First-principles data

compound; symmetry; method; remark; excess enthalpy over a mechanical mixture of R-3 Sn2O3 and R-3 Ge2O3 [meV/atom]
SnGe3O6; R3; HSE06 hybrid DFT; doubtful: it includes the strain energy of another functional's geometry; 66.43